r²SCAN+rVV10//rev-vdW-DF2 run on reaction Cu(acac)* → Cu* + acac* on Al/Cu-terminated η2-CuAl(001) (axes b < c < a), acac: acetylacetonate (remark: the same calculation in rev-vdW-DF2 missed its lab check) finished: activation barrier from the adsorbed reactant = 0.72 eV
r²SCAN ΔSCF run on rhombohedral LaAlO3 [R-3c], vacancy of O next to a vacancy of O, charge +2, atom: O with 2 Al at 1.83 to 1.93 Å and 4 La at 2.60 to 2.84 Å, 2.6 Å from the defect (remark: such values missed their lab check) finished: core-level O 1s binding-energy shift (relative to the perfect crystal) = 0.41 eV, initial-state part of the O 1s shift (relative to the perfect crystal) = 0.53 eV, final-state (screening) part of the O 1s shift (relative to the perfect crystal) = -0.12 eV
HSE06 ΔSCF on r²SCAN geometries run on amorphous phase of In-Ga-Zn-O with 2:3:1 cation stoichiometry, O atom (neighbours Zn at 1.92 Å (which has 4 O), Ga at 1.95 Å (4 O), In at 2.19 Å (5 O), In at 2.46 Å (6 O); 2.85 Å from the defect) at an O vacancy (charge 0; the missing O was bonded to 1 In and 2 Ga; nearest metals Ga at 1.6 Å, In at 1.7 Å, Ga at 2.2 Å, Zn at 2.9 Å and In at 3.1 Å) (remark: not checked against measurements; a learned potential made the glass) finished: core-level O 1s binding-energy shift (relative to its element's mean in the defect-free film) = 0.48 eV
r²SCAN run on amorphous InGaZnO₄ after 0.9 per nm² O-to-2 F replacements on the bare surface, recoil ejection of F from the surface, kick along the outward normal to the F atom, which has 1 F-In and 1 F-Ga bonds to the surface and is outermost, 1.16 nm² cell at 0 K (remark: a learned potential made the glass) finished: length of its F-In bond to the surface (before the kick) = 2.12 Å, length of its F-Ga bond to the surface (before the kick) = 1.94 Å, Bader charge of the kicked F (before the kick) = -0.75 e, mean Bader charge of the Ga bonded to it (before the kick) = 1.93 e, mean Bader charge of the In bonded to it (before the kick) = 1.85 e
HSE06 ΔSCF on r²SCAN+rVV10 geometries run on pristine monoclinic ZrO₂(1̄11), C atom (bonded to H and 2 C; one of 3 alike) of intact adsorbed pyridine, coverage = 0.75/nm2 (remark: not checked against measurements) finished: core-level C 1s binding-energy shift (relative to C bonded to H and 2 C in gaseous pyridine, a mean over 3 such atoms) = 0.04 eV
r²SCAN ΔSCF run on monoclinic HfO₂ [P2₁/c, monoclinic], complex of an Y-for-Hf substitution and an O vacancy, charge +1, on the O site with 3 Hf at 2.04 to 2.14 Å, atom: O with 2 Hf at 1.99 to 2.09 Å and 1 Y at 2.24 Å, 2.2 Å from the defect (remark: such values missed their lab check) finished: core-level O 1s binding-energy shift (relative to the same site in the perfect crystal) = 0.19 eV, core-level O 1s binding-energy shift (relative to the mean over O's sites in the perfect crystal) = -0.05 eV, initial-state part of the O 1s shift (relative to the same site in the perfect crystal) = 0.22 eV, final-state (screening) part of the O 1s shift (relative to the same site in the perfect crystal) = -0.03 eV
transition-state theory on HSE06-D3(BJ)//r²SCAN+rVV10 run on (101) surface of α-cristobalite SiO₂ with 4.9 Q³ silanols per nm², reaction O-H* + Si3H8 → O-SiH2(SiH3)* + SiH4 (first ligand exchange), 1.63 nm² surface cell (remark: r2SCAN+rVV10 missed its lab check on barriers) finished: log10 of the rate constant of crossing the barrier in s⁻¹ (from the adsorbed state, 300 °C) = -3.7, log10 of the rate constant of crossing the barrier in s⁻¹ (from the adsorbed state, 400 °C) = -1.5
PBEsol on r²SCAN geometries run on Ti2AlN [P63/mmc], Pd on N's site (remark: not checked against measurements) finished: solution energy (against bulk Pd and N2) = 8.01 eV
HSE06 run on sapphire (Al₂O₃), interstitial Mo atom, charge +1, spin 1/2, about Ci symmetry, nucleus: Al with 6 O at 1.84 to 1.98 Å, 3.69 Å from the atom with the most spin, mean of 2 alike finished: net spin on the atom (in its Voronoi cell) = 0.001 electrons
rev-vdW-DF2//r²SCAN+rVV10 run on SrO-terminated, hydroxylated and reconstructed tetragonal SrTiO₃(001) surface with two-Sr-bridging OH and lattice OH, after uptake of 6.6 HCl per nm², removal of one surface atom as H2O(g), surface unit cell of 1.21 nm² (remark: not checked against measurements; a rebuilt layer, which a real surface needn't reach; an upper bound) finished: removal energy (at the easiest site found, with any ligands taken from the surface) = 1.02 eV
HSE06 run on an O vacancy near the interface of SiO2 on the polar faces of 4H-SiC (model 3), 2.3 Å into the amorphous SiO2 from interface 2, the C face, (000-1), of 4H-SiC against SiO2, at a site bonded to 2 Si (remark: one site in one model) finished: net spin moment (charge state 0) = 0.00 μB, shortest distance across the vacancy, Si-Si (charge state 0) = 2.43 Å
rev-vdW-DF2 run on HCHO adsorbed on the Rh(111) surface precovered with 9.9 × 10^14 CO/cm², 1.01 nm² surface supercell (remark: this method missed its lab check on clean surfaces) finished: adsorption energy (negative if bound) = -0.78 eV, change in adsorption energy from the clean surface (positive if weaker) = 0.35 eV
r²SCAN on r²SCAN+rVV10 geometries run on bare Co(0001), C atom (in C2H5; bonded to 2 H and C, and to 3 Co of the surface) of the adsorbed product of the step ZnEt2 → ZnEt* + Et*, coverage 1.19 per nm² (remark: the product may have lower forms) finished: Bader charge of C (ground state) = -0.41 e, Bader charge of C (with the core hole, counting its charge) = -1.18 e, adsorbate's gain of Bader electrons with the core hole (which overstates the charge transfer) = 0.70
HSE06 on r²SCAN geometries run on amorphous phase of In-Ga-Zn-O with 1:1:2 cation stoichiometry, O atom (bonded to 1 Ga and 2 Zn; 3.76 Å from the defect) at an O vacancy holding one H (charge -1; as H on metal; the missing O was bonded to 1 In, 1 Ga and 1 Zn; nearest metals Ga at 1.7 Å, In at 2.2 Å, Zn at 2.4 Å, Zn at 3.1 Å and Zn at 3.2 Å) (remark: such values missed their lab check; a learned potential made the glass; it may ionize in a larger cell; metals trap two of the electrons, and in HSE06 such forms are almost never as stable as charge +1) finished: quadrupole coupling C_Q of ¹⁷O = 4.43 MHz
r²SCAN+rVV10 run on (101̄0) surface of AlN with one NH₂ group bonded to each outermost aluminum and one hydrogen atom to each outermost nitrogen, band of the free N-H stretch of hydrogen-bonded NH2 bonded to Al (one mode per cell) at the reacting site before the step N-H* + N-Hf(NH2)3* → (N)2Hf(NH2)2* + NH3 (earlier: HfCl4 binds at N-H and loses Cl as HCl, then NH3 replaces the grafted group's Cl with NH2, releasing HCl (three times)), 0.9 nm² supercell finished: harmonic wavenumber = 3579 cm-1, harmonic wavenumber with D in place of H = 2624 cm-1
HSE06 run on PbZrO₃ [Pbam, orthorhombic], Zn-for-Pb substitution, site 4g, CN = 4 (O), d_avg = 2.50 Å finished: distance from the Zn atom to its nearest neighbour, O (charge +2) = 2.02 Å, displacement of the Zn atom from the lattice site (charge +2) = 0.65 Å, distance from the Zn atom to its nearest neighbour, O (charge 0) = 2.04 Å, displacement of the Zn atom from the lattice site (charge 0) = 0.55 Å, distance from the Zn atom to its nearest neighbour, O (charge -2) = 2.84 Å, displacement of the Zn atom from the lattice site (charge -2) = 0.36 Å
PW6B95-D3(BJ)//ωB97X-D3(BJ) run on the gas-phase ligand exchange Ta(CH3O)5 + SiH3N(CH3)2 → Ta(N(CH3)2)(CH3O)4 + SiH3OCH3 (remark: not checked against measurements) finished: reaction enthalpy at 298 K = 6.4 kJ/mol
r²SCAN run on Si(110):H (1 H per top Si) + 1.6 HF/nm², recoil ejection of H from the surface, hydrogen at a depth of 0.71 Å from the slab's highest atom, attached through 1 H–Si bond, recoiling perpendicularly outward, 0 K, 1.25 nm² cell (remark: this method missed its lab check on differences between elements' cohesive energies) finished: frozen-atom removal energy (to take neutral H far away with every atom frozen) = 3.89 eV
RPBE//r²SCAN+rVV10 run on ScF₃(100) (6-fold coordinated site), ligand transfer F* + Al(CH3)3 → CH3* + AlF(CH3)2, which hands CH3 to a top Sc atom (originally bonded to 6 F), surface unit cell of 1.62 nm² (remark: not checked against measurements) finished: adsorption energy before reaction (negative if bound) = -0.41 eV, reaction energy (from the separated reactants to the separated products) = 0.56 eV, reaction energy (from the separated reactants to the adsorbed products, before desorption) = -0.54 eV, desorption energy of the gaseous product = 1.10 eV
optB88-vdW//rev-vdW-DF2 run on elementary step (CH₃)₃CNH₂* ⟶ CH₃C(CH₂)(CH₃)NH₂* + H* on a Ru(0001) surface precovered with 1,5-cyclooctadiene at 1.3 nm⁻², 1.59 nm² cell, cod: 1,5-cyclooctadiene (remark: the same calculation in rev-vdW-DF2 missed its lab check on clean surfaces' barriers; the clean surface's cell may differ in width) finished: energy of the transition state less that on the clean surface, both relative to the gas = 0.35 eV
rev-vdW-DF2 run on interstitial boron just below the aluminum-terminated (110) surface of Al₃Ti, 1.4 B/nm², most stable site at a depth of 2.15–5 Å (remark: this method missed its lab check on pure metals) finished: absorption energy (B taken from gaseous BH3 minus 3/2 H2, negative if exothermic) = -0.25 eV, energy relative to B on the surface = -0.51 eV
optB88-vdW//rev-vdW-DF2 run on reaction NiCp(NO)* + O* → Ni(NO)* + cyclo[CH(O)CHCHCHCH]* on Ni(111) (remark: the same calculation in rev-vdW-DF2 missed its lab check; the barrier may be too low, as DFT didn't follow the whole path; only an estimate, as no saddle converged) finished: activation barrier from the separately adsorbed reactants = 2.16 eV
HSE06 run on V_O defect in the interface region of HfO₂ on Ge(001), interface 1: HfO₂/top Ge(001) face, depth into amorphous HfO₂: 2.4 Å, site coordination: 3 Hf (remark: one site in one model; shallow levels aren't counted; a lower structure may be missing) finished: stable charge across the gap of Ge = 2 e
r²SCAN+rVV10 run on a shorted capacitor of wurtzite Al0.67Sc0.33N (0001) on W(110) and under Al(111), 8 cation planes thick, ordered alloy with zigzag chains of the rarer cation, bcc W and fcc Al strained to fit the film, abrupt single-domain model, polarized toward the top interface (remark: not checked against measurements) finished: out-of-plane electric field in the film (negative if it opposes the polarization) = 1.2 MV/cm
LAK on r²SCAN geometries run on a-In-Zn-O (cation ratio In:Zn = 1:1), O atom (bonded to 3 In and 1 Zn; 3.31 Å from the defect) at an O vacancy holding two H (charge 0; as two H on metals; the missing O was bonded to 2 In and 2 Zn; nearest metals Zn at 2.0 Å, In at 2.1 Å, Zn at 2.5 Å, In at 2.7 Å and In at 3.4 Å) (remark: such values missed their lab check; a learned potential made the glass; the structure isn't a minimum in HSE06) finished: quadrupole coupling C_Q of ¹⁷O = -1.89 MHz
r²SCAN run on amorphous phase of In-Ga-Zn-O with 2:1:2 cation stoichiometry, 19 non-hydroxyl O atoms (those within 4 Å of the defect) at an O vacancy holding two H (charge +2; as one H on metal and a hydroxyl; the missing O was bonded to 3 In and 1 Zn; nearest metals Zn at 1.9 Å, In at 2.1 Å, In at 2.2 Å, Ga at 3.7 Å and In at 3.8 Å) (remark: not checked against measurements; a learned potential made the glass; without the cell's charged background, about 0.2 eV higher per unit of positive charge) finished: mean initial-state O 1s binding-energy shift (relative to the same atoms without the defect) = 0.07 eV
HSE06 on r²SCAN geometries run on amorphous Ga-Zn oxide (Ga:Zn = 2:1), O atom (bonded to 2 Ga and 1 Zn; 3.86 Å from the defect) at an O vacancy holding two H (charge 0; as two H on metals; the missing O was bonded to 3 Ga; nearest metals Ga at 1.8 Å, Ga at 2.1 Å, Ga at 2.2 Å, Zn at 3.4 Å and Ga at 3.5 Å) (remark: such values missed their lab check; a learned potential made the glass) finished: quadrupole coupling C_Q of ¹⁷O = 5.37 MHz
r²SCAN on r²SCAN+rVV10 geometries run on La in place of Hf at the 180° domain wall on (010) in polar orthorhombic (Pca21) HfO2, with the tetragonal pattern reversed and the polar layers in register, which is locally Pbca, at -2% biaxial strain across the polar axis, charge -1, defect at (0, 0, 0) of the non-polar parent's cell, one defect per 52 Å² of wall (remark: not checked against measurements; uncorrected for its images' field, which can attract the wall) finished: binding energy to the wall (positive if they attract) = 0.066 eV, size of its energy difference between the two domains = 0.001 eV
RPBE//r²SCAN+rVV10 run on amorphous Si2N2O with 1.7 NH2, 3.4 OH and 3.4 NH per nm², etch step (*N)(*O)2Si(NH2) + HF(g) → (*O)2SiF(NH2) + *NH (HF breaking the Si-N back bond), at the Si that starts bonded to O at 1.63, O at 1.64, N at 1.71 and N at 1.72 Å, whose 1.72 Å bond breaks, 1.18 nm² cell (remark: r2SCAN+rVV10 missed its lab check on barriers; a lower path may exist; its edge-sharing tetrahedra may be unusually reactive; one patch of a glass that a learned potential made; one site of one small amorphous model; the surface is metastable, as it has a lower form) finished: activation barrier (from the adsorbed state) = 1.43 eV, transition-state energy (relative to the separated reactants) = 0.82 eV, reverse barrier = 0.94 eV
RPBE//rev-vdW-DF2 run on reaction SiH2I2* → SiHI2* + H* on Si-terminated C54-TiSi2(111) precovered with 3.9 (Cp) per nm², 1.82 nm² surface supercell (remark: the layer has a lower arrangement that the search missed; the layer rearranges into a higher form than its reference, and a lower one may exist; any barrier to entering the layer is left out; only an estimate, as no saddle converged) finished: energy of the transition state relative to the gas-phase reactant = 2.38 eV
G0W0@ωB97X-D3(BJ)//ωB97X-D3(BJ) run on gaseous CuCp(thf), name: (cyclopentadienyl)(tetrahydrofuran)copper (remark: not checked against measurements) finished: binding energy of occupied level 13 (counted from the highest, with levels of like energy grouped) = 15.4 eV, binding energy of occupied level 14 (counted from the highest, with levels of like energy grouped) = 16.4 eV, binding energy of occupied level 15 (counted from the highest, with levels of like energy grouped) = 16.5 eV, binding energy of occupied level 16 (counted from the highest, with levels of like energy grouped) = 16.9 eV, binding energy of occupied level 17 (counted from the highest, with levels of like energy grouped) = 17.4 eV, binding energy of occupied level 18 (counted from the highest, with levels of like energy grouped) = 18.0 eV
HSE06 run on rutile SnO₂, Pt-for-Sn substitution, lowest-energy configuration for each charge state (remark: not checked against measurements) finished: relaxation volume (charge 0) = -3.9 Å³, slope of the formation energy with tensile biaxial strain in the (001) plane (charge 0) = 73 meV/%, slope of the formation energy with tensile strain under uniaxial stress along [100] (charge 0) = 15 meV/%